a Ge dangling bond (backed by three Ge) near the interface of GeO2 on Ge(001), 1.5 Å into the Ge from interface 2, total charge 0, reaction: Ge• + HCl → Ge-Cl + H by HISS (remark: one path at one site in one model; the released atom ends up bonded, not free; an end point may not be fully relaxed; the path dips below its start; the reactants have a lower arrangement; not checked against measurements) => reaction energy (negative = exothermic) 0.09 eV
near-interface Si vacancy in Al2O3/Si(001), 4.6 Å into the Si from interface 2, the lower (001) face of Si against Al2O3, at a site bonded to 4 Si by r²SCAN (remark: one site in one model; one charge is only metastable; the same calculation in HSE06 missed its lab check) => +2/+1 CTL with respect to the VBM of Si -0.32 eV, +1/0 CTL with respect to the VBM of Si -0.08 eV
reaction Al(CH3)2(Cp)* → Al(CH3)(Cp)* + CH3* on Al-terminated RuAl(100) by RPBE//rev-vdW-DF2 (remark: an adsorbate's ring lies on the surface, and has nearly left its metal) => forward activation barrier from the adsorbed reactant 0.77 eV
amorphous In-Zn-O with In:Zn = 2:1, In atom (bonded to 5 O; 2.55 Å from the defect) at interstitial H (charge +1; as a hydroxyl; nearest metals Zn at 2.5 Å, In at 2.6 Å, In at 2.6 Å, Zn at 2.7 Å and In at 2.8 Å) by r²SCAN (remark: such values missed their lab check, which had only other elements; a learned potential made the glass) => ¹¹⁵In quadrupolar coupling constant C_Q -145 MHz, EFG asymmetry parameter η 0.71
β-N4Si3 (P63/m), Si-on-N antisite paired with Al on the Si site, 3-fold Si-coordinated N site, mean distance 1.74 Å, total magnetic moment 0 μB for q = 0 and 1 μB for q = -1, metastable configuration for q = 0 by r²SCAN (remark: one charge is never the lowest (negative U); the pair isn't bound at some charges; such energies were too low in their lab check) => vertical emission energy for radiative electron capture at charge state 0 1.34 eV, vertical optical transition energy for electron ionization at q = -1 3.73 eV, vertical emission energy for radiative capture of a hole by the defect in charge state -1 1.26 eV, vertical photoionisation energy for hole release from charge state 0 3.64 eV
the aqueous cleavage of the Si-O bond of Si(OH)2F-OSiH3 (a cluster model of SiO2) by HF2⁻, 2 further explicit waters, etchant at 1 mol/L, associative path by ωB97M-V/C-PCM//B3LYP-D4 (remark: this method missed its lab check; rough, as its top isn't a saddle) => ΔG‡ at 25 °C (maximum rise in G from the reactants or any prior minimum) 29.3 kJ mol⁻¹, log10 of the Eyring rate constant per bond (s⁻¹) at 25 °C and 1 M etchant 7.7
regular C-C bond with added H and OH near the interface of SiO2 on the polar faces of 4H-SiC (model 4), 1.1 Å into the 4H-SiC from its (0001) silicon-face interface with SiO2 (interface 1) by r²SCAN (remark: one site in one model; a lower structure may be missing; the defect moves or rebonds away from this site; its depth differs with its charge; the same calculation in HSE06 missed its lab check) => thermodynamic charge-state transition energy (+1/0) measured from the valence band top of 4H-SiC 0.72 eV
diamond (C), Ni on a lattice site, charge -1, spin 3/2, about Td symmetry, nucleus: C with 4 C at 1.52 to 1.54 Å, 5.05 Å from the atom with the most spin, mean of 12 alike by HSE06 => smallest-magnitude principal value of the ¹³C hyperfine tensor 0.79 MHz, ¹³C hyperfine tensor eigenvalue with the second-largest absolute value 0.89 MHz, A(¹³C) principal value (largest in magnitude) 1.71 MHz, core spin-polarisation contribution to the ¹³C Fermi contact term -0.17 MHz
atomic Cl adsorbed on Si-terminated CoSi2(111) precovered with 3.4 (EtCp) per nm², lateral cell area: 1.49 nm² by optB88-vdW//rev-vdW-DF2 (remark: the same calculation in rev-vdW-DF2 missed its lab check on clean surfaces; the layer rearranges into a lower form than its reference; the clean surface's cell may differ in width) => coverage-induced change in adsorption energy from the clean surface (positive if weaker) 0.22 eV
amorphous In-Ga-Zn oxide (In:Ga:Zn = 3:2:1), Zn atom (bonded to 5 O; 3.49 Å from the defect) at an O vacancy (charge 0; the missing O was bonded to 3 In and 1 Zn; nearest metals In at 1.9 Å, Zn at 1.9 Å, In at 2.1 Å, In at 3.2 Å and Zn at 3.5 Å) by r²SCAN (remark: such values missed their lab check; a learned potential made the glass; it may ionize in a larger cell) => ⁶⁷Zn quadrupolar coupling constant C_Q 15.2 MHz, EFG asymmetry parameter η 0.89
CHCC* → CH* + C2* on D0₂₃ ZrAl3(110) (Al-terminated) by harmonic transition-state theory on optB88-vdW//rev-vdW-DF2 (remark: the same calculation in rev-vdW-DF2 missed its lab check on barriers) => log₁₀ of the forward rate constant kf (s⁻¹) at 200 °C -2.7, log₁₀ of the forward rate constant kf (s⁻¹) at 300 °C 0.0, log₁₀ of the forward rate constant kf (s⁻¹) at 400 °C 2.0, log10 of the reverse rate constant in s⁻¹ at 300 °C, per site at unit coverages 3.0
H-adsorbed ZrN(100) (θ = 28.6 H/nm², initially adsorbate-free surface), reaction H(g) → H(surface), A = 0.84 nm² per surface cell by RPBE//r²SCAN+rVV10 (remark: not checked against measurements; a rebuilt layer, which a real surface needn't reach) => mean energy of reaction for building up this coverage from zero -2.20 eV
RhSi (Pnma), vacancy-assisted In migration, substitutional on the Si site, paired with a Si vacancy, b < a < c setting, chemical potentials limited by the elemental phases or spontaneous vacancy formation, competing compounds neglected by RPBE on r²SCAN geometries (remark: the same calculation in r2SCAN missed its lab check; diffusion in real samples may be far faster) => Q with thermal equilibrium vacancies (Rh-rich limit) 2.08 eV, Q with thermal equilibrium vacancies (Si-rich limit) 3.66 eV
(101) surface of α-cristobalite SiO2 with a single-silanol density of 4.9 nm⁻², C atom (in C4H12NO3Si; bonded to 3 H and Si) of the adsorbed product of the step O-SiMe2(NMe2)* + O3 → O-SiMe(NMe2)(OOOMe)* (earlier: SiMe2(NMe2)2 binds at O-H and loses NMe2 as HNMe2), coverage 0.61 × 10¹⁴ cm⁻² by HSE06 ΔSCF on r²SCAN+rVV10 geometries (remark: not checked against measurements; the product may have lower forms) => C 1s BE shift referenced to C attached to 3 H and one Si in BDMADMS vapor 0.29 eV
(CH3)3CNH2* → CH3C(CH2)(CH3)NH2* + H* on ethylbenzene-precovered Ru(0001) (1.3 molecules/nm²), 1.59 nm² cell, PhEt: ethylbenzene by r²SCAN+rVV10//rev-vdW-DF2 (remark: the same calculation in rev-vdW-DF2 missed its lab check on clean surfaces' barriers; the clean surface's cell may differ in width) => ETS(covered) − ETS(clean), both relative to the gas phase 0.39 eV
amorphous In-Ga-Zn oxide (In:Ga:Zn = 2:3:1), O atom (neighbours Zn at 2.00 Å (which has 5 O), Zn at 2.02 Å (5 O), In at 2.14 Å (6 O), In at 2.21 Å (6 O)), defect-free, quenched sample 5, 1 eV broadening, energy scale calibrated to ZnO's measured peak by r²SCAN with half a core hole (remark: not checked against measurements; a learned potential made the glass) => O K-edge σ_abs at peak 1 of 4 0.75 Mb, O K-edge XAS intensity at the top of peak 2 of 4 (as a cross section) 1.07 Mb, absolute height of the 3rd of 4 oxygen K-edge absorption peaks 0.78 Mb, peak absorption cross section σ_peak at the oxygen K edge (4th peak out of 4) 0.37 Mb
Cu2Al3 (P-3m1), free-standing 2.99 nm thick (0001) film, 30 atomic layers, both faces Al-terminated and cut 0.95 Å above the next Cu layer by RPBE on rescaled r²SCAN geometries (remark: not checked against measurements; run without spin, though it may be magnetic) => energy per atom relative to the bulk crystal at 0 K 0.065 eV/atom, energy relative to bulk, normalised to the nominal surface area (T = 0 K) 1.03 J/m2
amorphous In-Ga-O with In:Ga = 1:1, O atom (bonded to 1 In and 2 Ga at 1.85 to 2.29 Å), quenched, defect-free, sample ID 5 by LAK on r²SCAN geometries (remark: such values missed their lab check; a learned potential made the glass) => ¹⁷O C_Q 5.34 MHz
wurtzite AlN, N vacancy paired with Be on the Al site, charge -1, spin 1/2, about Cs symmetry, nucleus: N with 4 Al at 1.87 to 1.92 Å, 3.66 Å from the atom with the most spin, mean of 2 alike by PBEsol on HSE06 geometries (remark: the sign means little, as η is near 1) => ¹⁴N nuclear quadrupole coupling constant -0.25 MHz
water attack on the SiN_x model cluster SiF3-N(SiH3)2 in the aqueous phase with rupture of the Si–N bond, 4 additional explicit water molecules, pure water, associative mechanism by ωB97M-V/C-PCM//B3LYP-D4 (remark: this method missed its lab check; no saddle was found, so a constrained structure stands in for it) => ΔG‡(TS1) vs. separated reactants (Si–O formation, 25 °C) 41.4 kJ mol⁻¹
an N dangling bond (backed by two Ga and one Al) near the interface of Si3N4 on the polar faces of Al0.25Ga0.75N, 0.9 Å into the Al0.25Ga0.75N from interface 2, the N face, (000-1), of Al0.25Ga0.75N against Si3N4, total charge 0, reaction: N-H + H′2 → N-H′ + HH′ by r²SCAN + harmonic transition-state theory (remark: one path at one site in one model; only H's modes are counted; no tunnelling; not checked against measurements) => kH/kD for the forward reaction at 125 °C 3.5, kH/kD for the forward reaction at 400 °C 2.8, kr,H/kr,D at 125 °C 3.5, kr,H/kr,D at 400 °C 2.8
amorphous InGaZnO_x (In/Ga/Zn molar ratio 1/2/1), Zn atom (bonded to 5 O; to 4 O without the defect; 2.87 Å from the defect) at interstitial H (charge +1; as a hydroxyl; nearest metals Ga at 2.4 Å, Ga at 2.5 Å, Zn at 2.9 Å, In at 3.1 Å and Ga at 3.2 Å) by r²SCAN (remark: not checked against measurements; a learned potential made the glass; without the cell's charged background, about 0.2 eV higher per unit of positive charge; with the core hole its sign may differ) => initial-state zinc 1s core-electron binding energy minus its mean value in the film without defects 0.30 eV, defect-induced initial-state shift in the Zn 1s binding energy of the same atom -0.30 eV
an O vacancy near the interface of HfO2 on Ge(001), 5.7 Å into the amorphous HfO2 from interface 1, the upper (001) face of Ge against HfO2, at a site bonded to 3 Hf by HSE06 (remark: one site in one model; shallow levels aren't counted; a lower structure may be missing) => stable charge state throughout the Ge band gap 2 e
HfO4Zr (Pc), Ta on the Hf site, spin-1/2 center of approximate C1 symmetry in the -2 charge state, polar o-phase, Hf and Zr ordered on alternate (001) planes by PBEsol on HSE06 geometries (remark: this charge is never the stable one) => summed spin population Σρ(Hf) 0.12 electrons, summed spin population Σρ(O) 0.28 electrons, summed spin population Σρ(Ta) 0.49 electrons, summed spin population Σρ(Zr) 0.10 electrons
baddeleyite (O2Zr), C on the O site, O site with 3 Zr ligands, mean bond length 2.09 Å, net spin moment 1 μB when the charge is +3 and 2 μB when it is +2 by r²SCAN (remark: it has rearranged away from the named sites; one charge is never the lowest (negative U); the spin is unsure; from an extrapolated curve; such values missed their lab check) => Franck–Condon shift dFC in charge state +2, from the geometry of charge state +3 3.10 eV
amorphous In-Ga oxide (In:Ga = 1:2), In atom (bonded to 5 O at 2.09 to 2.24 Å), defect-free, quenched sample 5 by r²SCAN with semicore states (remark: such values missed their lab check, which had only other elements; a learned potential made the glass) => ¹¹⁵In quadrupolar coupling constant C_Q 357 MHz
monoclinic HfO2(-111), initially bare, with O replaced by 2 Cl at 3.1 per nm², recoil ejection of HfCl from the surface, E_kick = 25.31 eV away from the surface along its normal, on HfCl as a whole incl. bridging ligands, single run, 4 Hf-O, 1 Hf-Cl and 1 Cl-Hf anchoring bonds, Hf 2.33 Å below the topmost atom, 1.31 nm² cell, 0 K, fragment tracked as kicked atoms with attached ligands, dissociated ones removed by r²SCAN molecular dynamics => Δz of the departing fragment at 10.63 fs 0.50 Å, Δz of the departing fragment at 22.72 fs 1.04 Å, Δz of the departing fragment at 35.86 fs 1.57 Å, Δz of the departing fragment at 49.74 fs 2.08 Å, Δz of the departing fragment at 64.61 fs 2.56 Å, Δz of the departing fragment at 81.33 fs 3.03 Å
reaction Sc(Me-amd)Cp2* → Sc(Me-amd)(Cp)* + (Cp)* on Al/Sc-terminated Al3Sc(111), Me-amd: N,N'-dimethylacetamidinate by optB88-vdW//rev-vdW-DF2 (remark: this method puts whole depositions too far uphill) => energy of reaction with all species adsorbed separately -1.11 eV
Co (P63/mmc), (0001) cleavage through a layer of interstitial B, boron sheet concentration 4.78/nm², equivalent to 1 in every 4 primitive planar cells, neutral supercell, split at an interlayer distance of 1.98 Å by PBEsol => cleavage stress σ at an opening of 2.2 Å (unrelaxed) 5.99 GPa
amorphous In-Ga-Zn oxide (In:Ga:Zn = 2:1:3), O atom (neighbours Ga at 1.85 Å (which has 4 O), In at 2.03 Å (4 O), In at 2.18 Å (5 O); 2.21 Å from the defect) at an O vacancy (charge +2; the missing O was bonded to 3 In and 1 Ga; nearest metals In at 2.2 Å, In at 2.3 Å, In at 2.5 Å, Ga at 2.6 Å and Ga at 3.1 Å), 1 eV broadening, energy scale calibrated to ZnO's measured peak by r²SCAN with a full core hole (remark: not checked against measurements; a learned potential made the glass) => O K-edge σ_abs at peak 1 of 4 0.75 Mb, O K-edge XAS intensity at the top of peak 2 of 4 (as a cross section) 0.70 Mb, absolute height of the 3rd of 4 oxygen K-edge absorption peaks 0.91 Mb, peak absorption cross section σ_peak at the oxygen K edge (4th peak out of 4) 0.47 Mb
step in which adsorbed CHCHCCHCHCHO and adsorbed O react to give adsorbed CHCHCCHCHCO and adsorbed OH on Rh(100) by rev-vdW-DF2 => C-H bond length in the transition state (breaking bond) 1.43 Å, H-O bond length in the transition state (forming bond) 1.21 Å, magnitude of the imaginary frequency at the transition state in the rigid-slab approximation 1439 cm^-1, net adsorbate charge at the transition state from Bader analysis -1.39 e, ZPE correction to the forward barrier -0.11 eV
amorphous InGaZnO_x (In/Ga/Zn molar ratio 2/1/2), In atom (bonded to 4 O at 2.04 to 2.10 Å), quenched, defect-free, sample ID 5 by LAK on r²SCAN geometries (remark: such values missed their lab check, which had only other elements; a learned potential made the glass; the sign means little, as η is near 1) => ¹¹⁵In quadrupolar coupling constant C_Q -155 MHz